According to r²SCAN, tetragonal Mo5Si3 has a plasma frequency ω_p of 3.4 eV, a square root of the mean-square Fermi velocity of 0.36 ×10⁶ m/s, a N_↑(E_F) + N_↓(E_F) of 0.48 per eV per atom, a λ_ep of 0.48, a transport e-ph coupling strength (λ_tr) of 0.47 and a median phonon energy weighted by α_tr²F(ω)/ω of 21 meV. According to r2SCAN+rVV10, trigonal InSiS3 [P-31m, trigonal] has a vibrational free energy at 50 K of 46 meV/atom, a vibrational free energy at 100 K of 44 meV/atom, a vibrational free energy at 200 K of 29 meV/atom, a vibrational free energy at 298 K of 6 meV/atom, a vibrational free energy at 600 K of -106 meV/atom and a vibrational free energy at 1000 K of -312 meV/atom. According to r²SCAN, Na2NpPuN4 [P2/m] (at 300 K) has a force from third-order IFCs as % of that from second-order IFCs at classical thermal displacements of 14, a percentage share of four-phonon interactions in the scattering of heat-conducting phonons of 8 and a tunnelling contribution as a percentage of thermal conductivity of 4. According to r2SCAN+rVV10, Ba2GeS4 [P21/m] (remark: without LO-TO splitting) has a maximum zone-center phonon frequency (no LO-TO splitting) of 410 cm^-1. At the r2SCAN+SOC level, rhombohedral CaSb2Te4 [R-3m, rhombohedral] (remark: The undoped crystal's own electrons and holes change the coefficient by 10 μV/K or more up to 10¹⁸ per cm³ at 600 K and up to 10¹⁹ at 900 K, and the second set's often at heavier doping and lower temperature too. Those values, of which some even have their sign reversed, hang on the gap, and on giving electrons and holes the same relaxation time. r2SCAN usually makes a gap too narrow. HSE06 gives these bands a gap of 0.53 eV) shows a relaxation-time-normalized electrical conductivity of the undoped crystal at room temperature of 0.00082 ×10¹⁸ per Ω m s, a relaxation-time-normalized electrical conductivity of the undoped crystal at 600 K of 0.073 ×10¹⁸ per Ω m s and a relaxation-time-normalized electrical conductivity of the undoped crystal at 900 K of 0.41 ×10¹⁸ per Ω m s. At the r²SCAN level, orthorhombic Na2SeO4 [Fddd, orthorhombic] (at 300 K) shows a median mean free path (MFP) of heat-conducting phonons of 9.2 nm, a median speed of heat-carrying phonons of 2.4 km/s and a median lifetime of heat-carrying phonons of 3.2 ps. According to r2SCAN+rVV10, monoclinic CrPSe3S [C2/m, monoclinic] (at 300 K) has a κ_L along a in a single 100 nm grain of 4.8 W m-1 K-1, a b-axis κ_ph within one 100 nm crystallite of 3.0 W m-1 K-1 and a κ_L ∥ c (within one 100 nm grain) of 0.73 W m-1 K-1. At the r2SCAN+U level, Ca3CoScO6 [R-3c] (at 600 K) shows a wavenumber below which vibrational modes carry 50% of the heat current of 116 cm^-1 and a wavenumber below which vibrational modes carry 90% of the heat current of 350 cm^-1.